{"compound": "Y5PdAu4", "space_group": "P4/mmm, #123", "method": "r2SCAN meta-GGA", "imaginary part of the interband dielectric function at 0.5 eV": 72, "imaginary part of the interband dielectric function at 0.75 eV": 39, "imaginary part of the interband dielectric function at 1 eV": 22, "imaginary part of the interband dielectric function at 1.25 eV": 12, "imaginary part of the interband dielectric function at 1.5 eV": 6.0, "imaginary part of the interband dielectric function at 2 eV": 4.4}
{"compound": "La4Si2Sb", "space_group": "I-42d, #122", "method": "r2SCAN meta-GGA", "imaginary part of the interband dielectric function at 0.5 eV": 19, "imaginary part of the interband dielectric function at 0.75 eV": 11, "imaginary part of the interband dielectric function at 1 eV": 21, "imaginary part of the interband dielectric function at 1.25 eV": 23, "imaginary part of the interband dielectric function at 1.5 eV": 18, "imaginary part of the interband dielectric function at 2 eV": 13}
{"compound": "TaP2Se6", "space_group": "R3, #146", "method": "r²SCAN+rVV10", "imaginary part of the interband dielectric function at 0.5 eV": 12, "imaginary part of the interband dielectric function at 0.75 eV": 13, "imaginary part of the interband dielectric function at 1 eV": 2.9, "imaginary part of the interband dielectric function at 1.25 eV": 0.82, "imaginary part of the interband dielectric function at 1.5 eV": 3.9, "imaginary part of the interband dielectric function at 2 eV": 11}
{"compound": "Ba2Pd6ZnSn", "space_group": "C2/m, #12", "method": "r2SCAN meta-GGA", "imaginary part of the interband dielectric function at 3 eV": 10, "imaginary part of the interband dielectric function at 5 eV": 3.8}
{"compound": "LaYPd5Ga2", "space_group": "P4/mmm, #123", "method": "r2SCAN meta-GGA", "imaginary part of the interband dielectric function at 3 eV": 9.5, "imaginary part of the interband dielectric function at 5 eV": 7.0}
{"compound": "BaRhSn5", "space_group": "P4/mmm, #123", "method": "r2SCAN meta-GGA", "imaginary part of the interband dielectric function at 3 eV": 14, "imaginary part of the interband dielectric function at 5 eV": 5.2}
{"compound": "Y3Mg3Rh2Au", "space_group": "P-62m, #189", "method": "r2SCAN meta-GGA", "imaginary part of the interband dielectric function at 0.5 eV": 85, "imaginary part of the interband dielectric function at 0.75 eV": 52, "imaginary part of the interband dielectric function at 1 eV": 39, "imaginary part of the interband dielectric function at 1.25 eV": 39, "imaginary part of the interband dielectric function at 1.5 eV": 23, "imaginary part of the interband dielectric function at 2 eV": 21}
{"compound": "Sc2Pd3Au4", "space_group": "C2/m, #12", "method": "r2SCAN meta-GGA", "imaginary part of the interband dielectric function at 0.5 eV": 52, "imaginary part of the interband dielectric function at 0.75 eV": 29, "imaginary part of the interband dielectric function at 1 eV": 32, "imaginary part of the interband dielectric function at 1.25 eV": 22, "imaginary part of the interband dielectric function at 1.5 eV": 15, "imaginary part of the interband dielectric function at 2 eV": 17}